First-principles data

Crystal; Method; d_TS(O–O) of the breaking bond [angstrom]; ν_imag of the transition state (magnitude, slab frozen) [1/cm]; net charge on the adsorbate at the saddle point (Bader partitioning) [e]; ΔE_ZPE‡ for the forward reaction [eV]
dissociation of adsorbed H2O2 into 2 adsorbed OH on Ir(111); rev-vdW-DF2; 1.58; 266; -0.02; -0.03